ordered Mg0.25Cd0.75Se (P-43m), temperature: 300, grain: 20, mass of: Mg, mass: 112.4 / Boltzmann equation in r²SCAN+rVV10, with Mg's mass set to 112.4 / average lattice thermal conductivity at 300 K for a grain size of 20 nm (BTE, r2SCAN, atomic mass of one element modified): 1.62 W m⁻¹ K⁻¹
Ga2AlN3 (Cmc21), temperature: 300, grain: 20, mass of: Al, mass: 69.7 / Boltzmann equation in r²SCAN, with Al's mass set to 69.7 / average lattice thermal conductivity at 300 K for a grain size of 20 nm (BTE, r2SCAN, atomic mass of one element modified): 18.27 W m⁻¹ K⁻¹
Ag2ZnSnS4 (I-42m), temperature: 300, grain: 20, mass of: Ag, mass: 63.5 / Boltzmann equation in r²SCAN, with Ag's mass set to 63.5 / average lattice thermal conductivity at 300 K for a grain size of 20 nm (BTE, r2SCAN, atomic mass of one element modified): 0.87 W m⁻¹ K⁻¹
BaLu2O4 (Pnma), temperature: 300, grain: 20, mass of: Ba, mass: 40.1 / Boltzmann equation in r²SCAN, with Ba's mass set to 40.1 / average lattice thermal conductivity at 300 K for a grain size of 20 nm (BTE, r2SCAN, atomic mass of one element modified): 3.08 W m⁻¹ K⁻¹
HgBeTe2 (I-42d), temperature: 300, grain: 20, mass of: Hg, mass: 24.3 / Boltzmann equation in r²SCAN, with Hg's mass set to 24.3 / average lattice thermal conductivity at 300 K for a grain size of 20 nm (BTE, r2SCAN, atomic mass of one element modified): 1.68 W m⁻¹ K⁻¹
CuGa3As2Te2 (P-4m2), temperature: 300, grain: 20, mass of: Te, mass: 74.9 / Boltzmann equation in r²SCAN+rVV10, with Te's mass set to 74.9 / average lattice thermal conductivity at 300 K for a grain size of 20 nm (BTE, r2SCAN, atomic mass of one element modified): 3.34 W m⁻¹ K⁻¹